Calculated properties

| Crystal | Space group | System | Theory | Remark | Highest phonon wavenumber at q = 0 (without LO–TO splitting) [1/cm] |
|---|---|---|---|---|---|
| Hf2InN | P6_3/mmc, hexagonal | (11-20) plane strained biaxially by +3%, remaining dimensions unchanged | PET-MAD-S 1.6 (machine-learned potential) | without LO-TO splitting | 511 |